Calculated properties

| formula | space group | case | theory | remark | result |
|---|---|---|---|---|---|
| bare Mo(110) vs. a-SiO2 (4.1 OH/nm²) | - | initial uptake of MoCl5 after the inhibitor aniline (100 Pa; a full layer wherever it stays), precursor at 10 Pa | transition-state theory on rev-vdW-DF2//r2SCAN+rVV10 (no better than guessing on published processes) | this method missed its lab check on sticking probabilities; first steps on ideal surfaces, not a film's selectivity; one patch of a glass that a learned potential made; the slab has a lower form; this approach missed its lab check on selectivity; uptake on SiO2 may be too low | log10 of the ratio of the uptake rate on Mo(110) to that on SiO2 at 400 °C -0.8; log10 of the ratio of the uptake rate on Mo(110) to that on SiO2 at 550 °C -0.8 |
| Si(100)-(2×1), with one OH and one H on each dimer, and every OH on the same side of the row, then modified (OH replaced by F: 1.7 per nm²) | - | recoil ejection of F from the surface, kick along the outward normal to the F atom, which has 1 F-Si bond to the surface and lies 0.66 Å below the highest atom, 1.18 nm² cell at 0 K | PBEsol on r2SCAN geometries | the same calculation in r2SCAN missed its lab check on differences between elements' cohesive energies | ΔE for removal of neutral F to infinity (all atoms frozen) 6.16 eV |
| gas-phase dissociative ionization e⁻ + ZrCl(NMe2)2 → ZrCl(NMe2) + NMe2⁺ + 2 e⁻ | - | - | ωB97M-V//ωB97X-D3(BJ) | not checked against measurements; a ground state's spin is unsure; the ion is taken intact, though it has a lower isomer | thermochemical threshold at 0 K 12.85 eV |
| monoclinic ordered Zr0.5Ti0.5Te2 | P2/m | r2SCAN structure, axes b < c < a | HSE06 + Boltzmann transport with a constant mean free path | the same calculation in r2SCAN missed its lab check; without dispersion, so weakly bound layers or chains may lie too far apart; so anisotropic that a polycrystal's value can lie far from the mean | 295 K ordinary Hall coeff. (low field, avg. over directions, − for electrons, + for holes) -61.4 ×10⁻¹⁰ m³/C |